Formula; Symmetry; Theory; Result
Ag₂Sn₂Te₃; R-3m; r2SCAN+rVV10; calculated band gap 0.56 eV
FeVO(PO4); C2/c; PBE+U; volume 11.6 Å³/atom
Cs₅NaS₂; I4/mcm; DFT (PBE); formation energy -0.73 eV/atom
AgPtTe4; P-3m1; r2SCAN+rVV10; net magnetic moment 0.00 μB/atom
UVF₆; Fm-3m; r2SCANh; volume 19.1 Å³/atom
LaPt₂Al; Pnma; DFT (r2SCAN); "density 11.58 g/cm³; energy above competing phases 42 meV/atom; cohesive energy 5.91 eV/atom; states at Fermi level 0.39 per eV per atom"
FeVSiO₅; C2/c; DFT (r2SCAN); volume 11.1 Å³/atom
Cs₂MgCrF₆; P4/mmm; r2SCAN+U; volume 15.5 Å³/atom
Nb3Sb2Te5; I-43m; DFT (r2SCAN); formation energy -0.46 eV/atom
C₃O₃N₃Cl₃; R32; r2SCAN+D4; net magnetic moment 0.00 μB/atom
YNiC₂; Cc; DFT (r2SCAN); "shear modulus 98 GPa; Young's modulus 246 GPa"
CaNiSi; Pnma; DFT (r2SCAN); net magnetic moment 0.00 μB/atom